At the rev-vdW-DF2 level, Pb2SbTaO6 [Pmm2, #25] shows a calculated smallest direct gap of 1.139 eV. At the GGA-PBEsol level, Hf2Si3C3Sn2 [R3m, #160] (remark: doubtful: it includes the strain energy of another functional's geometry) shows a ΔHf of 0.28 eV atom⁻¹. According to GGA-PBEsol, ordered Cd0.5Zn0.5Te [R3m, #160] has a cell volume per atom of 31.1 Å³ per atom. At the rVV10 level, VSnSe4 [P2/m] (-4.5% uniaxial strain along [010]) shows a net spin moment of 0.00 μ_B/atom.